Computed values

According to r²SCAN, a (10-10) thin film of ScZr8 (thickness ≈ 7 Å, indexed as {11-20} in the underlying hexagonal cell, Ta substituted for the outermost Zr) has a D(E) averaged from about 0.2 eV below to about 0.2 eV above EF of 1.814 states/eV per atom.

At the GGA-PBEsol level, the (110) surface of Ta2Nb2CrN5 [I4mm] (4.3 Å film) (remark: not the ground state) shows a D(E) averaged from about 0.2 eV below to about 0.2 eV above EF of 0.547 states/eV per atom, a spin polarisation near the Fermi level of -0.60 % and a largest local spin magnetic moment μ_spin of 1.101 μB.

According to HSE06, the (1 0 0) face of monoclinic PtCuAl4 [C2/m, no. 12] (d_slab = 13.4 Å) has a D(E) averaged from about 0.2 eV below to about 0.2 eV above EF of 0.332 states/eV per atom.

At the HSE06 level, the (11-20) face of trigonal Rh2Co3Ni [P3m1, no. 156] (d_slab = 7.7 Å) shows a D(E) averaged from about 0.2 eV below to about 0.2 eV above EF of 0.330 states/eV per atom, a spin polarisation near the Fermi level of -16.33 % and a largest local spin magnetic moment μ_spin of 2.234 μB.

At the GGA-PBEsol level, a (10-10) thin film of Nb2IrAl3 (thickness ≈ 9 Å, indices referred to the ordered cell, Ga substituted for the outermost Al) shows a D(E) averaged from about 0.2 eV below to about 0.2 eV above EF of 0.515 states/eV per atom.

According to LDA, the (0 0 1) face of orthorhombic Ag4Cu [Cmcm, no. 63] (d_slab = 8.0 Å) (remark: doubtful: the k-mesh, or the interpolation on it, may be too coarse) has a D(E) averaged from about 0.2 eV below to about 0.2 eV above EF of 0.285 states/eV per atom.

At the GGA-PBEsol level, the (100) surface of CaAuGa [C2/m] (7.7 Å film) shows a D(E) averaged from about 0.2 eV below to about 0.2 eV above EF of 0.685 states/eV per atom.

At the r2SCAN+SOC level, the (1 1 0) face of tetragonal Sc4ZrRu5 [P4/mmm, no. 123] (d_slab = 4.5 Å) shows a D(E) averaged from about 0.2 eV below to about 0.2 eV above EF of 0.936 states/eV per atom.

According to r²SCAN, the (100) surface of TiCo2NiSi2 [Pmn21] (5.4 Å film) has a D(E) averaged from about 0.2 eV below to about 0.2 eV above EF of 0.686 states/eV per atom.

According to r2SCAN+SOC, the (1 0 0) face of tetragonal ordered W0.5Mo0.5 [P4/nmm, no. 129] (d_slab = 4.4 Å) (remark: doubtful) has a D(E) averaged from about 0.2 eV below to about 0.2 eV above EF of 0.869 states/eV per atom.

According to GGA-PBEsol, the (11-20) face of trigonal GdAl2Si2 [P-3m1, no. 164] (d_slab = 8.3 Å) has a D(E) averaged from about 0.2 eV below to about 0.2 eV above EF of 0.628 states/eV per atom, a spin polarisation near the Fermi level of -13.43 % and a largest local spin magnetic moment μ_spin of 6.996 μB.

According to r²SCAN, a (10-10) thin film of ScZr2Zn6 (thickness ≈ 13 Å, indexed as {11-20} in the underlying hexagonal cell, In substituted for the outermost Zn) has a D(E) averaged from about 0.2 eV below to about 0.2 eV above EF of 0.732 states/eV per atom.

At the HSE06 level, RuIrCo3 [Imm2] shows a D(E) averaged from about 0.2 eV below to about 0.2 eV above EF of 0.374 states/eV per atom, a spin polarisation near the Fermi level of -28.82 % and a largest local spin magnetic moment μ_spin of 2.186 μB.

According to GGA-PBEsol, Na6MgSn2 [C2/m] has a D(E) averaged from about 0.2 eV below to about 0.2 eV above EF of 0.122 states/eV per atom, a G_Hill of 8.87 GPa, a Hill-averaged Young's modulus of 22.38 GPa, a Voigt-Reuss-Hill Poisson ratio ν_VRH of 0.262, a longitudinal wave velocity of the polycrystalline aggregate of 3.298 km/s and a transverse acoustic velocity vT in polycrystalline form of 1.874 km/s.

At the r²SCAN level, the (0 1 0) face of monoclinic Zr2Ta3Ge4 [P21/c, no. 14] (d_slab = 6.9 Å) shows a D(E) averaged from about 0.2 eV below to about 0.2 eV above EF of 0.616 states/eV per atom.

According to LDA, the (10-11) surface of D019 Ti3Sn [P63/mmc] (3.4 Å film) has a D(E) averaged from about 0.2 eV below to about 0.2 eV above EF of 1.605 states/eV per atom.

According to GGA-PBEsol, the (11-20) face of rhombohedral Zr2AlC [R-3m, no. 166] (d_slab = 9.9 Å) has a D(E) averaged from about 0.2 eV below to about 0.2 eV above EF of 0.691 states/eV per atom.

At the r2SCAN+rVV10 level, the (0 1 0) face of orthorhombic TaNb2Mo3 [Cmmm, no. 65] (d_slab = 6.9 Å) shows a D(E) averaged from about 0.2 eV below to about 0.2 eV above EF of 0.930 states/eV per atom.

According to optB88-vdW, a (11-20) thin film of BaSrCuGe (ca. 9 Å thick, in the ordered crystal's own setting) has a D(E) averaged from about 0.2 eV below to about 0.2 eV above EF of 0.733 states/eV per atom.

At the GGA-PBEsol level, a (010) film of Ag5Sn (about 9 Å thick ({110} on the underlying cubic axes), with In for the outermost Ag) (remark: doubtful) shows a D(E) averaged from about 0.2 eV below to about 0.2 eV above EF of 0.316 states/eV per atom.

According to BLYP, the (110) surface of Rh8Cu [I4/mmm] (11.3 Å film) has a D(E) averaged from about 0.2 eV below to about 0.2 eV above EF of 1.699 states/eV per atom.

At the r2SCAN+SOC level, the (3 1 1) face of CaF2-type PtAl2 (d_slab = 3.6 Å) shows a D(E) averaged from about 0.2 eV below to about 0.2 eV above EF of 0.663 states/eV per atom.

At the GGA-PBEsol level, the (1 0 1) face of tetragonal Y3Ni2Zn [P4/mmm, no. 123] (d_slab = 6.5 Å) shows a D(E) averaged from about 0.2 eV below to about 0.2 eV above EF of 0.914 states/eV per atom.

According to HSE06, the (1 0 0) face of tetragonal MgLaRhSi2 [I-4m2, no. 119] (d_slab = 8.2 Å) has a D(E) averaged from about 0.2 eV below to about 0.2 eV above EF of 0.499 states/eV per atom.

At the GGA-PBEsol level, monoclinic Ta3Mo [P21/m, no. 11] shows a D(E) averaged from about 0.2 eV below to about 0.2 eV above EF of 0.886 states/eV per atom.

According to HSE06, the (11-20) face of trigonal CoAl5 [P-3m1, no. 164] (d_slab = 8.4 Å) (remark: doubtful) has a D(E) averaged from about 0.2 eV below to about 0.2 eV above EF of 0.359 states/eV per atom.

According to HSE06, tetragonal AuCu4 [I4/mmm, no. 139] has a D(E) averaged from about 0.2 eV below to about 0.2 eV above EF of 0.223 states/eV per atom.

At the GGA-PBEsol level, the (1 0 1) face of tetragonal SmCo2Si2 [I4/mmm, no. 139] (d_slab = 7.2 Å) shows a D(E) averaged from about 0.2 eV below to about 0.2 eV above EF of 2.381 states/eV per atom, a spin polarisation near the Fermi level of 68.85 % and a largest local spin magnetic moment μ_spin of 5.536 μB.

At the BEEF-vdW level, the (1 1 0) face of tetragonal Sc5IrZn4 [P4/mmm, no. 123] (d_slab = 9.3 Å) shows a D(E) averaged from about 0.2 eV below to about 0.2 eV above EF of 0.973 states/eV per atom.

At the HSE06 level, the (11-20) face of hexagonal Nb4ZnSnC2 [P-6m2, no. 187] (d_slab = 7.9 Å) shows a D(E) averaged from about 0.2 eV below to about 0.2 eV above EF of 0.459 states/eV per atom.

According to HSE06, monoclinic Hf2V2C3 [C2/m, no. 12] has a D(E) averaged from about 0.2 eV below to about 0.2 eV above EF of 0.269 states/eV per atom.

According to r²SCAN, the (1 1 0) face of tetragonal Pd4Te [P-421c, no. 114] (d_slab = 3.8 Å) has a D(E) averaged from about 0.2 eV below to about 0.2 eV above EF of 0.957 states/eV per atom.